DFT results

bixbyite In2O3 in Ia-3, La on In's site, C2-symmetric In site, charge +2, no free-carrier scattering, 1e20 defects/cm³
functional: PBEsol (partly with r2SCAN force constants) + T-matrix and Boltzmann transport
remark: the same calculation in r2SCAN missed its lab check on dopants that give free carriers; the defect's scattering is probably a little low; rough, as an atom is too loosely held to be harmonic
lattice thermal conductivity (LTC) at T = 200 K: 10.0 W/(m K)
lattice thermal conductivity (LTC) at T = 400 K: 5.97 W/(m K)
lattice thermal conductivity (LTC) at T = 600 K: 4.49 W/(m K)